r2SCAN on HSE06 geometries run on α-Al2O3, carbon–oxygen defect pair (C_Al–O_i), charge +2, spin 1/2, about C1 symmetry, nucleus: O with 3 Al at 1.86 to 1.93 Å and 1 O at 2.08 Å, with the most spin finished: ¹⁷O quadrupole coupling constant = -10.8 MHz, spin-up minus spin-down electron count in the atom's Voronoi cell = 0.699 electrons
HISS run on zinc-blende InP (space group F-43m, No. 216), iridium substituting for indium (Ir_In), net spin 1 μB at charge +1 and 2 μB at charge 0 (remark: the spin is unsure; from an extrapolated curve; such barriers missed their lab check, and real ones can be far lower) finished: electron capture barrier Eb (classical, CCD, initial charge state q = +1) = 0.68 eV, Eb,p (classical, CC diagram, q = 0 before capture) = 0.36 eV
transition-state theory on r2SCAN+rVV10 run on fluorinated silicate glass (SiOF) containing 7 at.% F (Si36F8O68 cell), reaction Si-O + HCl → Si-Cl + H-O of one molecule with one Si-O bond, at one 1.62 Å bond picked for a low product, with the attacked Si bonded to 1 F and 3 O, and the leaving O to 2 Si at an angle of 135° to the bond (remark: not checked against measurements; the glass is a bond-switching model; may be several orders of magnitude too high; no tunnelling or back reaction) finished: lg k at 25 °C (rate constant k in s⁻¹, reactant molecule already beside the bond) = -14.6, log10 per-bond rate (s⁻¹, equilibrated with 1 bar of gas, 25 °C) = -14.8
PBEsol ΔSCF on r2SCAN+rVV10 geometries run on clean wurtzite ZnO(10-10), surface Zn atom (bonded to 3 O, and to N of the adsorbate; level with the adsorbate-free surface's top heavy atom; Zn-O 1.94 to 2.06 Å, Zn-adsorbate N 2.03 Å) beside the adsorbed product of the step Hf(NMe2)4 → Hf(NMe2)3* + NMe2*, coverage 0.75 per nm² (remark: its lab check passed, but had no case like this; the product may have lower forms) finished: zinc 2p3/2 core-electron binding energy shift (ΔCEBE) from the same level in the substrate = 0.46 eV
ωB97M-V/SMD//B3LYP-D4 run on wet chemical oxidation of the Si-Ge bond in SiGe (cluster model SiH2(GeH3)-GeH3) by aqueous H2O2, 3 further explicit waters, etchant at 1 mol/L, an alternative to the lowest path found, one-step oxidation (remark: this method missed its lab check; ωB97M-V's barriers for Ge and SiGe are far above those from measured etch rates) finished: Gibbs free energy of activation ΔG‡ at 25 °C for the greatest climb from the reactants or any previously reached minimum = 135.3 kJ/mol
transition-state theory on ωB97M-V//PBE0-D3(BJ) run on gas-phase reaction Pb(NEt2)2 → Pb(NHEt)(NEt2) + C2H4 (remark: not checked against measurements) finished: common logarithm of the unimolecular rate coefficient in the high-pressure limit (s⁻¹), 200 °C = -13.6, common logarithm of the unimolecular rate coefficient in the high-pressure limit (s⁻¹), 300 °C = -8.9, common logarithm of the unimolecular rate coefficient in the high-pressure limit (s⁻¹), 400 °C = -5.6
RPBE run on boron impurity at the CSL Σ5 (310)[001] symmetric tilt boundary in fcc rhodium, one solute atom per 0.91 nm² (remark: the same calculation in r2SCAN missed its lab check) finished: impurity segregation energy at the preferred site with respect to an interstitial position in bulk Rh (negative = exothermic) = -0.92 eV
rev-vdW-DF2 run on single selenium atom adsorbed on a suspended InSe monolayer finished: stable charge state at midgap Fermi level = 0.00 e
HSE06 + Boltzmann transport with a constant mean free path run on hafnium cobalt phosphide (Hf2CoP) (space group P21/m, No. 11), r2SCAN structure, axes b < a < c (remark: not checked against measurements) finished: relative resistivity change in a transverse magnetic field (orbital effect, averaged over three axes, B times mean free path of 100 T nm) = 0.88 %, relative resistivity change in a transverse magnetic field (orbital effect, averaged over three axes, B times mean free path of 1000 T nm) = 21 %, longitudinal orbital MR (three-axis average, field × mean free path = 100 T nm) = 0.40 %, longitudinal orbital MR (three-axis average, field × mean free path = 1000 T nm) = 7.8 %
harmonic transition-state theory on RPBE//rev-vdW-DF2 run on conversion of adsorbed (CH3)3CN and adsorbed oxygen into adsorbed CH3C(CH2)(CH3)N and adsorbed OH on Mo(321) finished: log10 of the forward rate constant in s⁻¹ at 200 °C, per site at unit coverages = -4.7, log10 of the forward rate constant in s⁻¹ at 300 °C, per site at unit coverages = -1.8, log10 of the forward rate constant in s⁻¹ at 400 °C, per site at unit coverages = 0.2, log₁₀(k_−1/s⁻¹), reverse step, per site with θ = 1 for each reacting adsorbate, T = 300 °C = 1.8
ωB97X-V run on reactant complex of the gas-phase silylation Ni(tmeda)Cl2 + Si2H6 → Ni(tmeda)(SiH3)Cl + SiH3Cl, triplet; tmeda: tetramethylethylenediamine finished: Si-Cl internuclear distance for the bond formed in going from reactants to products = 3.52 Å, Mayer bond order of the Si–Cl bond formed in the reaction = 0.03
r2SCAN+rVV10 run on Cl2 adsorbed on Si(100)-(2×1), with one H on each dimer atom, coverage 0.85 per nm², intact (remark: at best metastable, as a reacted form is lower in r2SCAN+rVV10) finished: surface deformation energy = 0.01 eV, adsorbate distortion energy = 0.02 eV, E_int between the deformed adsorbate and surface = -0.29 eV, nonlocal dispersion contribution to the adsorption energy = -0.15 eV, ΔZPE of adsorption = 0.01 eV, top harmonic vibrational wavenumber of the adsorbate = 451 cm-1
HSE06+D3(BJ) run on an O vacancy near the interface of amorphous SiO2 on monolayer MoS2, 1.8 Å into the amorphous SiO2 from interface 1, at a site bonded to 2 Si (remark: one site in one model; a metastable level; includes a wider rearrangement of the stack; not converged with the cell's size; this method missed its lab check) finished: defect level (+2/+1) above the valence band edge of monolayer MoS2 = 1.42 eV, transition level below conduction band of monolayer MoS2 (+2/+1) = 0.70 eV, thermodynamic charge-state transition energy (+2/+1) measured from the valence band top of amorphous SiO2 = 4.13 eV, trap level (+2/+1) below EC of a-SiO2 = 3.34 eV
LAK with a full core hole on r2SCAN geometries run on a-In-Ga-O (cation ratio In:Ga = 3:1), O atom (of a hydroxyl; neighbours Ga at 2.12 Å (which has 5 O), In at 2.23 Å (5 O), In at 2.25 Å (5 O); H at 0.989 Å; 0.99 Å from the defect) at interstitial H (charge +1; as a hydroxyl; nearest metals In at 2.4 Å, Ga at 2.6 Å, In at 2.7 Å, In at 2.9 Å and Ga at 3.2 Å) (remark: such values missed their lab check; a learned potential made the glass) finished: O K-edge XAS onset shift vs. the same atom in the defect-free structure = 2.12 eV, O K-edge absorption centroid shift relative to the same atom without the defect = 0.82 eV
LAK on r2SCAN geometries run on a-InGaZnO4 model prepared by cooling at 3 K/ps, In atom (bonded to 5 O at 2.07 to 2.34 Å), defect-free, quenched sample 4 (remark: such values missed their lab check, which had only other elements; a learned potential made the glass) finished: ¹¹⁵In NMR quadrupolar coupling parameter C_Q = 242 MHz
harmonic transition-state theory on rev-vdW-DF2 run on C2H6* dissociation to C2H5* + H* at the (111) surface of copper (remark: this method missed its lab check on barriers) finished: 200 °C forward rate constant, log10(k/s⁻¹) = -2.7, 300 °C forward rate constant, log10(k/s⁻¹) = -0.3, 400 °C forward rate constant, log10(k/s⁻¹) = 1.4, log₁₀(k_−1/s⁻¹), reverse step, per site with θ = 1 for each reacting adsorbate, T = 300 °C = 8.4, log10 of the reaction probability per gas-surface collision at 300 °C = -12.3